crystal & case & functional & remark & initial-state ΔBE(O 1s) vs. the O mean in the defect-free film [eV] & initial-state O 1s core-level binding energy shift relative to the same atom in the defect-free structure [eV] \\
\hline
a-InGaZnO$_{4}$ (low density, 5.53 g/cc) & O atom (bonded to 1 In, 1 Ga and 1 Zn; to 2 In, 1 Ga and 1 Zn without the defect; 2.40 Å from the defect) at an O vacancy holding one H (charge -1; as H on metal; the missing O was bonded to 1 In and 2 Zn; nearest metals Zn at 1.2 Å, In at 1.9 Å, Zn at 2.1 Å, Ga at 3.1 Å and Zn at 3.7 Å) & r2SCAN meta-GGA & not checked against measurements; a learned potential made the glass; metals trap two of the electrons, and in HSE06 such forms are almost never as stable as charge +1; includes a lasting rearrangement of the glass; without the cell's charged background, about 0.2 eV higher per unit of positive charge; with the core hole its sign may differ & 0.09 & 0.20 \\